Relaxed structures from a DFT study of an As vacancy near the interface of Al2O3 on As-terminated GaAs(001)

They can include metastable forms and reference structures, such as a clean host or a free molecule. Learned potentials proposed many of the starting structures, and made any amorphous part.

A periodic cell (Al56As55Ga48H4O78, charge -2, net moment 1 μB), relaxed in r2SCAN:
241
Lattice="11.3358 0 0 0 11.3358 0 -0.0883 -0.3394 31.3893" pbc="T T T"
As 9.612 3.45 0.043
As 3.637 3.516 0.249
As 1.106 6.51 0.261
As 7.522 7.287 0.307
As 0.854 0.383 0.378
H 0.04 5.45 0.482
As 10.309 9.998 0.547
As 4.835 10.132 0.737
As 6.548 0.567 0.92
Ga 8.555 5.256 1.42
Ga 11.133 2.496 1.645
Ga 2.689 5.246 1.7
Ga 5.363 2.659 1.77
Ga 0.015 8.036 1.825
Ga 5.871 8.149 1.884
Ga 2.728 10.993 1.901
Ga 8.554 10.906 2.091
As 7.054 3.948 3.019
As 4.209 6.716 3.06
As 9.812 6.652 3.129
As 1.295 3.825 3.153
As 4.099 1.144 3.283
As 9.912 1.127 3.307
As 1.407 9.459 3.259
As 7.119 9.502 3.456
Ga 5.641 5.321 4.531
Ga 8.383 2.532 4.613
Ga 11.242 5.26 4.58
Ga 2.685 2.515 4.701
Ga 2.823 8.04 4.65
Ga 11.294 10.926 4.68
Ga 5.572 11.003 4.679
Ga 8.52 8.014 4.757
As 7.03 1.057 6.039
As 4.202 3.928 5.996
As 9.832 3.89 6.044
As 1.327 6.663 6.021
As 4.174 9.535 6.046
As 1.343 1.025 6.093
As 7.007 6.66 6.087
As 9.9 9.507 6.107
Ga 5.602 2.482 7.423
Ga 11.229 2.434 7.488
Ga 2.768 5.299 7.452
Ga 8.5 5.317 7.539
Ga 5.655 8.203 7.502
Ga 2.758 10.933 7.514
Ga 8.382 10.887 7.528
Ga 11.235 8.024 7.556
As 7.026 3.849 8.84
As 4.18 6.735 8.826
As 9.843 1.001 8.906
As 4.209 1.062 8.854
As 1.356 3.862 8.861
As 1.333 9.503 8.907
As 9.717 6.798 9.031
As 7.125 9.41 9.011
Ga 11.248 5.335 10.226
Ga 5.683 5.377 10.208
Ga 5.699 10.975 10.22
Ga 2.791 2.463 10.299
Ga 8.437 2.464 10.303
Ga 2.795 8.123 10.313
Ga 11.174 10.824 10.381
As 1.359 0.985 11.645
As 4.248 3.944 11.644
As 9.648 9.351 11.621
As 7.084 1.033 11.747
As 9.865 3.923 11.692
As 1.354 6.698 11.709
Ga 7.035 6.66 11.748
As 4.229 9.627 11.654
Ga 11.28 2.437 13.009
Ga 11.214 8.164 13.042
Ga 5.765 8.328 13.048
Ga 5.709 2.577 13.062
Ga 2.824 5.318 13.109
Ga 8.586 10.931 13.144
Ga 2.836 11.015 13.131
Ga 8.556 5.388 13.242
As 1.386 3.78 14.425
As 4.345 6.827 14.437
As 1.392 9.491 14.445
As 9.966 1.092 14.537
As 4.283 1.204 14.472
As 7.083 3.908 14.646
As 7.067 9.61 14.641
As 9.993 6.753 14.703
Ga 5.68 -0.168 15.921
Ga 11.282 5.049 15.925
Ga 2.868 8.176 15.872
Ga 0.135 10.985 15.889
Ga 2.826 2.504 15.975
Ga 5.519 5.313 15.971
Ga 8.57 2.453 16.07
Ga 8.558 8.237 16.097
As 1.996 6.048 17.031
As 3.716 10.207 17.149
As 9.602 10.159 17.143
As 1.87 0.62 17.405
As 3.772 4.332 17.426
As 10.144 3.609 17.519
As 7.061 6.705 17.495
As 7.065 1.051 17.576
H 5.98 2.141 17.792
H 1.501 6.244 18.462
Al 8.71 5.236 18.576
Al 10.062 9.854 19.396
Al 4.256 10.278 19.482
O 9.748 6.137 19.689
Al 6.418 7.409 19.707
O 10.925 8.345 19.971
O 5.092 8.756 20.024
O 5.311 0.305 20.091
O 8.438 10.154 20.125
Al 7.29 0.157 20.22
O 8.192 4.367 20.159
O 2.26 7.527 20.239
O 2.597 10.331 20.187
O 2.738 2.019 20.265
Al 1.493 0.594 20.368
O 5.488 3.265 20.424
Al 1.214 9.099 20.392
O 0.077 10.672 20.415
O 5.147 6.277 20.454
O 8.275 1.626 20.567
Al 4.453 1.811 20.561
O 0.271 1.984 20.599
O 0.365 4.651 20.621
Al 1.557 5.938 20.749
Al 3.967 7.576 20.702
Al 7.255 3.088 20.804
O 2.852 4.708 20.799
O 7.76 7.768 20.792
Al 1.544 3.29 20.929
Al 9.896 4.778 20.91
Al 9.607 7.443 20.916
Al 4.602 4.717 21.12
Al 9.998 1.683 21.275
Al 7.889 9.274 21.837
O 9.712 3.291 22.068
O 7.211 10.947 22.099
O 9.75 6.074 22.17
O 9.62 8.925 22.154
O 1.084 9.078 22.17
O 1.778 0.639 22.268
O 4.408 1.712 22.338
O 3.785 7.732 22.441
Al 10.952 10.149 22.369
O 10.157 0.429 22.494
O 1.34 6.386 22.487
O 7.017 2.929 22.588
O 4.853 4.549 22.843
O 1.491 3.461 22.881
Al 3.404 0.406 23.004
Al 2.087 7.926 23.005
O 4.143 10.257 22.982
O 6.697 8.549 23.163
Al 4.956 8.826 23.263
Al 5.454 2.622 23.435
Al 8.579 3.08 23.408
Al 1.351 1.814 23.557
Al 7.519 0.244 23.729
Al 1.316 5.079 23.682
Al 9.546 5.951 23.891
O 8.643 1.567 24.225
O 11.216 10.351 24.18
O 6.024 0.956 24.362
O 8.502 4.526 24.364
Al 10.055 0.427 24.52
O 2.748 1.146 24.488
O 8.758 7.404 24.453
O -0.026 1.818 24.603
Al 4.606 5.073 24.577
O 11.11 5.39 24.64
O 2.763 5.62 24.578
O 8.662 10.435 24.551
O 2.067 8.487 24.666
Al 6.752 7.679 24.808
O 4.95 3.334 24.938
O 4.938 8.248 24.933
O 6.295 5.946 25.013
Al 9.123 8.907 25.326
Al 0.788 9.53 25.386
Al 7.509 4.906 25.833
Al 3.494 9.015 25.797
Al 5.623 0.38 25.995
O 4.263 10.606 25.953
Al 2.865 0.56 26.177
O 7.577 8.539 26.253
O 10.735 8.76 26.276
Al -0.013 1.999 26.385
Al 2.734 6.042 26.372
O 1.921 10.36 26.379
O 10.308 0.526 26.492
O 4.157 5.055 26.475
Al 10.829 5.133 26.479
O 8.998 5.64 26.604
Al 4.732 3.398 26.717
O 4.467 1.529 26.83
O 1.715 1.886 26.809
O 6.996 0.074 26.933
O 10.614 3.479 26.942
O 6.562 3.84 26.948
O 1.142 5.623 26.959
O 3.17 7.693 26.955
Al 7.711 8.413 27.98
Al 11.118 8.694 28.099
Al 10.332 0.325 28.265
O 3.752 3.165 28.408
Al 8.837 5.673 28.387
O 7.415 6.747 28.472
Al 1.733 2.373 28.558
O 9.407 8.609 28.603
O 0.198 10.351 28.644
Al 6.943 0.143 28.652
Al 4.443 1.409 28.75
O 11.207 1.784 28.708
Al 6.816 3.582 28.728
O 10.553 5.525 28.663
O 1.044 7.632 28.671
Al 2.966 7.719 28.75
O 8.483 4.036 28.865
Al 1.048 5.752 28.917
O 5.139 -0.23 28.99
O 6.236 1.943 28.982
O 8.808 0.019 29.104
O 2.659 0.894 29.052
Al 10.543 3.542 29.091
O 1.065 3.905 29.137
O 2.916 5.908 29.063
O 7.111 9.545 29.213
O 4.843 7.803 29.271
O 5.66 4.869 29.37
O 2.94 9.439 29.358
Al 3.905 4.496 29.632
Al 1.746 10.753 29.562
Al 6.103 6.578 29.734
Al 4.751 9.557 29.741
Al 8.8 9.734 29.957
H 6.844 0.389 30.848

A periodic cell (Al56As55Ga48H4O78, charge -2, net moment 1 μB), relaxed in r2SCAN:
241
Lattice="11.3358 0 0 0 11.3358 0 -0.0883 -0.3394 31.3893" pbc="T T T"
As 9.645 3.454 0.051
As 3.659 3.529 0.256
As 1.114 6.527 0.259
As 7.533 7.277 0.309
As 1.008 0.463 0.404
H 0.054 5.467 0.507
As 10.295 10.033 0.511
As 4.892 10.151 0.727
As 6.593 0.593 0.91
Ga 8.578 5.261 1.412
Ga 11.221 2.494 1.599
Ga 2.716 5.275 1.687
Ga 5.403 2.676 1.756
Ga -0.002 8.105 1.767
Ga 5.907 8.176 1.883
Ga 2.819 11.052 1.885
Ga 8.592 10.911 2.052
As 7.086 3.962 3.021
As 1.338 3.85 3.15
As 4.24 6.739 3.057
As 9.857 6.68 3.117
As 1.451 9.492 3.21
As 9.952 1.146 3.27
As 4.169 1.18 3.304
As 7.155 9.54 3.457
Ga 5.66 5.33 4.518
Ga 8.435 2.542 4.582
Ga 11.296 5.297 4.561
Ga 2.844 8.078 4.613
Ga 0.018 10.965 4.625
Ga 2.729 2.544 4.698
Ga 8.559 8.04 4.729
Ga 5.63 11.049 4.685
As 4.235 3.946 6.023
As 9.895 3.895 6.01
As 1.4 6.683 6.024
As 4.186 9.587 6.013
As 1.381 1.052 6.088
As 7.071 1.12 6.061
As 7.037 6.683 6.059
As 9.957 9.548 6.068
Ga 8.498 5.262 7.449
Ga 5.606 8.193 7.417
Ga 5.631 2.527 7.481
Ga 11.287 2.466 7.487
Ga 2.822 5.317 7.493
Ga 0.012 8.12 7.486
Ga 2.8 10.982 7.516
Ga 8.496 10.98 7.465
As 7.049 9.557 8.841
As 4.244 1.075 8.906
As 9.878 1.061 8.926
As 1.379 3.892 8.902
As 7.066 3.921 8.893
As 9.867 6.718 8.857
As 4.242 6.771 8.865
As 1.404 9.531 8.928
Ga 8.05 7.745 10.245
Ga 2.876 2.546 10.336
Ga 8.462 2.521 10.337
Ga 11.243 5.303 10.306
Ga 6.059 5.767 10.252
Ga 11.227 10.87 10.331
Ga 5.665 10.955 10.314
Ga 2.864 8.147 10.352
As 4.415 4.121 11.604
As 9.669 9.358 11.639
As 1.394 1.014 11.67
As 1.378 6.695 11.711
As 7.082 1.058 11.75
As 9.687 4.089 11.788
As 4.437 9.4 11.777
Ga 11.195 2.491 12.989
Ga 5.682 2.613 13.064
Ga 2.853 5.291 13.11
Ga 6.114 7.746 13.135
Ga 11.195 8.069 13.071
Ga 2.906 10.918 13.103
Ga 8.486 10.903 13.165
Ga 8.086 5.684 13.339
As 4.268 1.185 14.445
As 1.367 3.768 14.399
As 1.364 9.471 14.416
As 9.933 1.064 14.501
As 4.301 6.77 14.515
As 7.048 9.499 14.625
As 7 3.887 14.725
As 9.892 6.745 14.71
Ga 11.223 5.02 15.883
Ga 2.817 8.16 15.884
Ga 0.125 10.98 15.861
Ga 5.651 11.11 15.875
Ga 2.789 2.474 15.953
Ga 8.535 2.415 16.067
Ga 5.425 5.249 16.067
Ga 8.565 8.267 16.154
As 1.905 6.04 17.032
As 3.683 10.191 17.139
As 9.611 10.188 17.166
As 1.848 0.604 17.387
As 10.117 3.583 17.501
As 3.649 4.294 17.48
As 7.037 6.69 17.507
As 7.039 0.986 17.552
H 5.935 2.063 17.75
H 1.389 6.256 18.45
Al 8.694 5.219 18.578
Al 10.05 9.848 19.416
Al 4.235 10.263 19.482
O 9.735 6.117 19.691
Al 6.402 7.392 19.716
O 10.906 8.332 19.971
O 5.069 8.741 20.022
O 5.292 0.29 20.091
O 8.418 10.133 20.127
Al 7.27 0.134 20.233
O 8.182 4.345 20.156
O 2.241 7.504 20.241
O 2.575 10.316 20.184
O 2.718 1.993 20.273
Al 1.475 0.575 20.406
O 5.473 3.25 20.423
Al 1.196 9.079 20.401
O 0.063 10.656 20.434
O 5.127 6.262 20.459
O 8.255 1.607 20.561
Al 4.435 1.796 20.568
O 0.254 1.965 20.611
O 0.35 4.633 20.628
Al 3.947 7.561 20.709
Al 7.241 3.071 20.809
O 2.836 4.687 20.817
Al 1.542 5.918 20.767
O 7.744 7.749 20.8
Al 1.527 3.271 20.943
Al 9.881 4.762 20.918
Al 9.591 7.426 20.918
Al 4.587 4.702 21.128
Al 9.979 1.664 21.285
Al 7.874 9.255 21.848
O 9.693 3.273 22.07
O 7.198 10.932 22.103
O 9.738 6.059 22.173
O 9.606 8.91 22.155
O 1.067 9.059 22.178
O 1.762 0.626 22.29
O 4.392 1.708 22.344
O 3.766 7.724 22.446
Al 10.935 10.131 22.388
O 10.139 0.411 22.504
O 1.324 6.371 22.499
O 7.006 2.916 22.59
O 4.846 4.54 22.847
O 1.471 3.446 22.896
Al 3.396 0.401 23.022
Al 2.071 7.911 23.022
O 4.133 10.252 22.967
O 6.679 8.538 23.164
Al 4.937 8.82 23.268
Al 5.443 2.616 23.44
Al 8.566 3.069 23.418
Al 1.333 1.801 23.584
Al 7.506 0.232 23.735
Al 1.306 5.066 23.7
Al 9.539 5.943 23.898
O 8.628 1.555 24.233
O 11.197 10.332 24.196
O 6.008 0.947 24.357
O 8.492 4.519 24.365
Al 10.037 0.412 24.546
O 2.739 1.14 24.502
O 8.753 7.401 24.453
O -0.045 1.798 24.626
Al 4.598 5.07 24.582
O 2.756 5.616 24.585
O 8.646 10.421 24.556
O 11.1 5.383 24.65
O 2.052 8.481 24.678
Al 6.737 7.676 24.811
O 4.943 3.331 24.942
O 4.922 8.247 24.937
O 6.286 5.943 25.01
Al 9.114 8.897 25.34
Al 0.772 9.52 25.408
Al 7.502 4.907 25.834
Al 3.48 9.016 25.81
Al 5.61 0.38 25.994
O 4.252 10.605 25.957
Al 2.853 0.561 26.197
O 7.56 8.528 26.25
O 10.721 8.754 26.3
Al -0.039 1.983 26.417
Al 2.733 6.042 26.384
O 1.912 10.357 26.388
O 10.287 0.503 26.512
O 4.158 5.057 26.475
Al 10.822 5.134 26.496
O 8.987 5.641 26.604
Al 4.73 3.4 26.721
O 4.462 1.533 26.827
O 1.699 1.893 26.806
O 6.991 0.076 26.921
O 10.595 3.478 26.95
O 6.561 3.838 26.946
O 1.14 5.618 26.963
O 3.166 7.693 26.967
Al 7.69 8.4 27.976
Al 11.1 8.693 28.134
Al 10.312 0.298 28.294
O 3.754 3.17 28.407
Al 8.83 5.675 28.388
O 7.403 6.735 28.477
Al 6.937 0.146 28.64
Al 1.724 2.37 28.556
O 10.549 5.53 28.649
O 9.377 8.606 28.61
Al 4.444 1.415 28.743
O 11.189 1.774 28.694
Al 6.818 3.582 28.724
O 1.039 7.632 28.684
O 0.202 10.347 28.676
Al 2.965 7.721 28.765
O 8.487 4.034 28.868
Al 1.045 5.75 28.923
O 5.138 -0.218 28.988
O 2.668 0.894 29.011
O 6.239 1.945 28.973
O 8.776 -0.015 29.114
Al 10.529 3.538 29.082
O 1.053 3.898 29.135
O 2.911 5.903 29.059
O 7.046 9.521 29.194
O 4.837 7.783 29.284
O 5.662 4.86 29.366
O 2.962 9.442 29.368
Al 3.908 4.498 29.631
Al 1.771 10.762 29.576
Al 6.098 6.564 29.747
Al 4.797 9.549 29.725
Al 8.728 9.691 29.998
H 6.883 0.437 30.843

A periodic cell (Al56As55Ga48H4O78, charge -2, net moment 1 μB), relaxed in r2SCAN:
241
Lattice="11.3358 0 0 0 11.3358 0 -0.0883 -0.3394 31.3893" pbc="T T T"
As 9.652 3.45 0.073
As 3.658 3.55 0.286
As 1.107 6.542 0.274
As 7.496 7.234 0.345
As 1.091 0.513 0.432
H 0.05 5.479 0.519
As 10.258 10.053 0.522
As 4.899 10.151 0.743
As 6.588 0.599 0.928
Ga 8.577 5.249 1.44
Ga 11.24 2.486 1.613
Ga 2.708 5.295 1.713
Ga 5.404 2.679 1.78
Ga 11.305 8.132 1.764
Ga 5.891 8.171 1.91
Ga 2.846 11.068 1.916
Ga 8.581 10.916 2.072
As 7.085 3.968 3.052
As 9.875 6.675 3.147
As 4.214 6.758 3.104
As 1.334 3.863 3.183
As 1.453 9.5 3.224
As 9.947 1.159 3.294
As 4.194 1.174 3.352
As 7.152 9.532 3.478
Ga 5.66 5.351 4.535
Ga 8.445 2.572 4.614
Ga 11.315 5.312 4.623
Ga 0.018 10.969 4.629
Ga 2.741 2.559 4.712
Ga 8.56 8.03 4.738
Ga 2.814 8.093 4.673
Ga 5.643 11.023 4.733
As 4.239 3.983 6.039
As 1.383 1.06 6.085
As 7.082 1.13 6.078
As 9.864 3.959 6.08
As 1.399 6.698 6.142
As 7.039 6.691 6.096
As 4.22 9.54 6.087
As 9.956 9.534 6.073
Ga 8.512 10.98 7.444
Ga 11.293 2.502 7.46
Ga 5.631 2.553 7.465
Ga 5.643 8.137 7.535
Ga 2.801 10.97 7.492
Ga 8.463 5.331 7.565
Ga 2.915 5.36 7.59
Ga 11.256 8.11 7.579
As 4.198 1.133 8.849
As 9.936 1.027 8.87
As 1.364 3.941 8.882
As 7.065 3.882 8.944
As 1.427 9.505 8.908
As 7.053 9.625 8.878
As 4.431 6.677 9.102
As 9.696 6.829 9.078
Ga 5.629 11.074 10.244
Ga 8.5 2.42 10.262
Ga 2.785 2.52 10.288
Ga 11.239 5.35 10.287
Ga 2.873 8.12 10.332
Ga -0.001 10.929 10.288
Ga 6.034 5.281 10.733
Ga 8.106 8.265 10.669
As 1.403 1.035 11.662
As 7.09 1.059 11.743
As 4.238 3.907 11.703
As 9.817 3.911 11.669
As 1.384 6.704 11.71
As 4.288 9.61 11.665
As 9.871 9.601 11.739
Ga 6.154 8.259 12.62
Ga 8.016 5.233 12.826
Ga 11.254 2.457 13.001
Ga 5.646 2.506 13.111
Ga 2.866 5.339 13.135
Ga 11.201 8.055 13.083
Ga 2.843 10.981 13.113
Ga 8.53 11.016 13.232
As 4.52 6.878 14.246
As 1.367 3.794 14.393
As 9.672 6.637 14.417
As 1.374 9.474 14.396
As 4.229 1.155 14.5
As 9.989 1.109 14.566
As 7.05 9.541 14.56
As 7.004 3.846 14.659
Ga 11.126 5.073 15.747
Ga 2.954 8.157 15.687
Ga 5.458 5.331 15.912
Ga 0.14 10.943 15.892
Ga 5.651 11.095 15.888
Ga 2.772 2.512 15.974
Ga 8.531 8.174 16.012
Ga 8.551 2.447 16.074
As 1.895 6.151 16.808
As 3.704 10.146 17.129
As 9.612 10.055 17.105
As 1.871 0.588 17.391
As 3.646 4.435 17.354
As 7.061 0.987 17.533
As 10.134 3.657 17.459
As 7.027 6.686 17.474
H 5.965 2.068 17.735
H 1.524 6.584 18.209
Al 8.681 5.228 18.57
Al 10.041 9.819 19.384
Al 4.232 10.247 19.473
O 9.718 6.114 19.693
Al 6.39 7.386 19.697
O 10.898 8.315 19.972
O 5.061 8.725 20.015
O 5.29 0.279 20.078
O 8.178 4.33 20.14
O 8.42 10.127 20.107
Al 7.271 0.123 20.226
O 2.224 7.471 20.227
O 2.572 10.295 20.177
O 2.715 1.986 20.262
Al 1.47 0.561 20.386
O 5.464 3.24 20.413
O 5.121 6.249 20.448
Al 1.185 9.065 20.39
O 0.057 10.643 20.399
O 8.251 1.598 20.554
Al 4.431 1.782 20.566
O 0.246 1.956 20.596
O 0.345 4.629 20.617
Al 3.935 7.545 20.697
Al 7.234 3.062 20.801
O 2.831 4.673 20.813
Al 1.538 5.902 20.798
O 7.731 7.743 20.786
Al 1.519 3.258 20.938
Al 9.872 4.755 20.913
Al 9.58 7.417 20.92
Al 4.584 4.692 21.128
Al 9.974 1.653 21.279
Al 7.862 9.241 21.843
O 9.687 3.264 22.062
O 7.197 10.92 22.093
O 9.729 6.048 22.174
O 9.592 8.898 22.15
O 1.058 9.048 22.169
O 1.757 0.619 22.277
O 4.387 1.696 22.34
O 3.753 7.715 22.434
Al 10.923 10.116 22.383
O 10.138 0.396 22.492
O 1.318 6.361 22.516
O 7 2.909 22.583
O 4.839 4.532 22.847
O 1.46 3.437 22.894
Al 3.388 0.389 23.017
Al 2.062 7.908 23.024
O 4.13 10.242 22.956
O 6.671 8.526 23.161
Al 4.928 8.807 23.262
Al 5.439 2.604 23.44
Al 8.56 3.06 23.413
Al 1.325 1.789 23.578
Al 7.502 0.217 23.73
Al 1.3 5.054 23.717
Al 9.534 5.935 23.902
O 8.625 1.541 24.221
O 11.189 10.317 24.192
O 6.004 0.936 24.351
O 8.487 4.508 24.363
Al 10.032 0.399 24.549
O 2.73 1.126 24.497
O 8.749 7.394 24.455
O -0.052 1.782 24.622
Al 4.595 5.059 24.586
O 2.753 5.604 24.595
O 8.639 10.408 24.557
O 11.093 5.376 24.657
O 2.045 8.476 24.678
Al 6.729 7.667 24.814
O 4.942 3.321 24.942
O 4.912 8.236 24.933
O 6.283 5.933 25.01
Al 9.107 8.887 25.351
Al 0.763 9.513 25.412
Al 7.499 4.896 25.836
Al 3.473 9.008 25.813
Al 5.604 0.371 25.991
O 4.244 10.598 25.95
Al 2.845 0.554 26.198
O 7.553 8.513 26.259
O 10.714 8.752 26.309
Al -0.045 1.975 26.415
Al 2.733 6.031 26.398
O 1.905 10.349 26.387
O 10.286 0.492 26.515
O 4.16 5.047 26.479
Al 10.817 5.125 26.507
O 8.978 5.633 26.609
Al 4.73 3.391 26.726
O 4.457 1.525 26.824
O 1.692 1.89 26.802
O 6.982 0.064 26.918
O 10.588 3.467 26.941
O 6.561 3.826 26.946
O 1.137 5.61 26.967
O 3.164 7.688 26.973
Al 7.686 8.388 27.989
Al 11.097 8.693 28.148
Al 10.309 0.291 28.302
O 3.751 3.161 28.414
Al 8.825 5.662 28.394
O 7.403 6.726 28.499
Al 6.931 0.134 28.638
Al 1.719 2.363 28.556
O 10.545 5.519 28.649
O 9.373 8.605 28.617
Al 4.44 1.403 28.741
O 11.182 1.77 28.699
Al 6.817 3.57 28.727
O 1.036 7.625 28.688
O 0.203 10.346 28.695
Al 2.962 7.715 28.776
O 8.486 4.02 28.875
Al 1.042 5.743 28.93
O 5.134 -0.228 28.992
O 2.667 0.885 28.996
O 6.234 1.933 28.972
O 8.766 -0.02 29.112
Al 10.525 3.529 29.103
O 1.049 3.89 29.141
O 2.908 5.893 29.057
O 7.037 9.512 29.201
O 4.834 7.773 29.299
O 5.66 4.846 29.361
O 2.96 9.435 29.383
Al 3.907 4.49 29.64
Al 1.775 10.764 29.6
Al 4.797 9.541 29.738
Al 6.091 6.547 29.767
Al 8.717 9.689 30.012
H 6.889 0.43 30.862

A periodic cell (Al56As55Ga48H4O78, charge -1), relaxed in r2SCAN:
241
Lattice="11.3358 0 0 0 11.3358 0 -0.0883 -0.3394 31.3893" pbc="T T T"
As 9.628 3.481 0.082
As 3.634 3.546 0.288
As 1.127 6.549 0.285
As 7.522 7.314 0.345
As 0.869 0.407 0.402
H 0.061 5.49 0.514
As 10.312 10.033 0.577
As 4.847 10.163 0.756
As 6.558 0.598 0.937
Ga 8.578 5.294 1.449
Ga 11.158 2.537 1.677
Ga 2.703 5.29 1.728
Ga 5.375 2.69 1.788
Ga 0.031 8.075 1.844
Ga 5.875 8.189 1.919
Ga 2.749 11.027 1.926
Ga 8.565 10.954 2.114
As 7.064 3.992 3.041
As 4.21 6.76 3.107
As 1.319 3.873 3.199
As 9.856 6.681 3.174
As 4.127 1.172 3.322
As 9.924 1.175 3.337
As 1.43 9.492 3.288
As 7.14 9.543 3.485
Ga 5.647 5.357 4.549
Ga 8.404 2.602 4.632
Ga 11.3 5.314 4.65
Ga 2.719 2.563 4.728
Ga 2.824 8.081 4.705
Ga -0.009 10.976 4.68
Ga 5.603 11.037 4.721
Ga 8.537 8.04 4.763
As 4.22 3.988 6.041
As 1.369 1.069 6.105
As 7.043 1.142 6.07
As 9.842 3.965 6.092
As 7.021 6.694 6.107
As 4.213 9.549 6.096
As 9.928 9.538 6.095
As 1.385 6.7 6.154
Ga 11.273 2.509 7.477
Ga 5.608 2.563 7.476
Ga 2.787 10.972 7.507
Ga 8.478 10.993 7.452
Ga 8.446 5.338 7.583
Ga 2.901 5.362 7.606
Ga 5.629 8.142 7.552
Ga 11.239 8.113 7.598
As 9.911 1.032 8.871
As 4.183 1.137 8.854
As 1.348 3.946 8.889
As 7.046 3.887 8.949
As 1.413 9.508 8.914
As 7.036 9.631 8.886
As 4.418 6.677 9.108
As 9.679 6.835 9.088
Ga 8.479 2.424 10.268
Ga 2.77 2.523 10.296
Ga 11.226 5.356 10.296
Ga 2.86 8.12 10.338
Ga -0.021 10.932 10.29
Ga 5.615 11.08 10.252
Ga 8.083 8.27 10.688
Ga 6.034 5.285 10.756
As 1.387 1.037 11.66
As 7.077 1.061 11.747
As 4.226 3.911 11.701
As 9.805 3.911 11.667
As 1.373 6.706 11.713
As 4.272 9.615 11.664
As 9.859 9.603 11.739
Ga 6.126 8.266 12.636
Ga 8.027 5.229 12.851
Ga 11.243 2.46 13.004
Ga 5.631 2.509 13.11
Ga 2.856 5.338 13.137
Ga 11.192 8.059 13.085
Ga 2.828 10.984 13.115
Ga 8.523 11.019 13.233
As 4.51 6.878 14.245
As 1.36 3.793 14.39
As 9.668 6.64 14.417
As 1.364 9.475 14.396
As 4.218 1.156 14.497
As 9.981 1.11 14.565
As 7.045 9.544 14.559
As 6.992 3.844 14.659
Ga 11.122 5.071 15.746
Ga 2.945 8.161 15.688
Ga 5.452 5.334 15.914
Ga 0.132 10.944 15.891
Ga 5.644 11.099 15.883
Ga 2.764 2.514 15.975
Ga 8.525 8.173 16.013
Ga 8.546 2.446 16.073
As 1.888 6.152 16.804
As 3.7 10.147 17.122
As 9.603 10.056 17.1
As 1.866 0.586 17.389
As 3.639 4.438 17.351
As 7.057 0.987 17.527
As 10.134 3.65 17.453
As 7.028 6.683 17.467
H 5.962 2.069 17.733
H 1.512 6.583 18.206
Al 8.685 5.226 18.56
Al 10.05 9.816 19.375
Al 4.243 10.242 19.463
O 9.725 6.113 19.679
Al 6.402 7.383 19.692
O 10.91 8.313 19.962
O 5.073 8.721 20.007
O 5.301 0.273 20.071
O 8.185 4.329 20.131
O 8.431 10.126 20.104
Al 7.279 0.12 20.219
O 2.729 1.985 20.25
O 2.238 7.471 20.215
O 2.585 10.293 20.167
Al 1.482 0.56 20.366
O 5.474 3.236 20.407
O 5.137 6.244 20.445
Al 1.199 9.062 20.377
O 0.066 10.64 20.393
O 8.26 1.595 20.546
Al 4.443 1.777 20.556
O 0.259 1.954 20.584
O 0.356 4.628 20.6
Al 3.949 7.539 20.686
Al 7.244 3.059 20.79
O 2.843 4.674 20.8
Al 1.549 5.902 20.779
O 7.743 7.742 20.779
Al 1.533 3.259 20.914
Al 9.882 4.753 20.896
Al 9.591 7.415 20.908
Al 4.595 4.687 21.12
Al 9.985 1.652 21.265
Al 7.876 9.24 21.835
O 9.699 3.263 22.05
O 9.606 8.895 22.146
O 7.205 10.917 22.089
O 9.739 6.045 22.16
O 1.073 9.048 22.157
O 1.774 0.611 22.26
O 4.403 1.685 22.332
O 3.77 7.707 22.425
Al 10.939 10.115 22.363
O 10.15 0.398 22.482
O 1.33 6.361 22.499
O 7.009 2.904 22.575
O 4.846 4.517 22.843
O 1.478 3.436 22.871
Al 3.401 0.38 23.004
Al 2.079 7.906 23.006
O 4.134 10.228 22.974
O 6.69 8.521 23.161
Al 4.946 8.795 23.255
Al 5.448 2.601 23.431
Al 8.57 3.058 23.398
Al 1.344 1.788 23.546
Al 7.512 0.216 23.722
Al 1.314 5.049 23.689
Al 9.54 5.929 23.883
O 8.638 1.541 24.211
O 11.207 10.322 24.175
O 6.018 0.93 24.356
O 8.5 4.502 24.361
Al 10.047 0.401 24.513
O 2.74 1.125 24.484
O 8.757 7.382 24.454
O 8.655 10.41 24.55
O -0.032 1.79 24.592
Al 4.606 5.049 24.58
O 11.105 5.365 24.636
O 2.761 5.592 24.581
O 2.061 8.466 24.667
Al 6.746 7.658 24.811
O 4.963 3.313 24.943
O 4.93 8.223 24.928
O 6.294 5.924 25.014
Al 9.119 8.885 25.331
Al 0.781 9.51 25.387
Al 7.509 4.884 25.832
Al 3.491 8.995 25.797
O 4.257 10.587 25.949
Al 5.619 0.36 25.992
Al 2.859 0.54 26.174
O 7.576 8.511 26.263
O 10.73 8.748 26.285
Al -0.016 1.982 26.369
Al 2.736 6.026 26.374
O 1.915 10.341 26.38
O 10.308 0.513 26.499
O 4.155 5.034 26.477
Al 10.829 5.111 26.468
O 8.998 5.615 26.61
Al 4.738 3.381 26.723
O 4.461 1.51 26.831
O 1.706 1.86 26.818
O 6.99 0.054 26.933
O 10.624 3.46 26.94
O 6.565 3.829 26.96
O 1.137 5.611 26.959
O 3.174 7.677 26.963
Al 7.718 8.399 27.993
Al 11.122 8.689 28.106
Al 10.332 0.319 28.273
O 3.776 3.153 28.421
Al 8.841 5.649 28.391
O 7.432 6.734 28.504
Al 1.71 2.351 28.567
O 9.413 8.606 28.62
Al 6.943 0.13 28.651
Al 4.444 1.395 28.746
O 11.197 1.776 28.74
Al 6.819 3.567 28.738
O 10.554 5.506 28.684
O 1.045 7.619 28.675
O 0.201 10.346 28.664
Al 2.968 7.707 28.76
O 8.492 4.012 28.88
Al 1.05 5.738 28.904
O 5.139 -0.243 28.999
O 6.241 1.925 28.988
O 8.806 0.013 29.113
O 2.659 0.89 29.072
Al 10.543 3.538 29.112
O 1.07 3.894 29.148
O 2.916 5.894 29.067
O 7.114 9.534 29.225
O 4.846 7.79 29.299
O 5.672 4.86 29.396
O 2.941 9.427 29.38
Al 3.912 4.487 29.638
Al 1.75 10.746 29.579
Al 6.114 6.57 29.76
Al 4.754 9.547 29.756
Al 8.804 9.729 29.968
H 6.858 0.409 30.868
